DFT results

Compound & Space group & Method & Largest site-resolved magnetic moment [μB] & J_s [T] & Energy of the lowest non-ferromagnetic order relative to the ferromagnetic state [meV per magnetic atom] \\
\hline
manganese iron oxide MnFeO3 & Cc, #9 & r2SCAN+U & 3.87 & 0.00 & -132.6 \\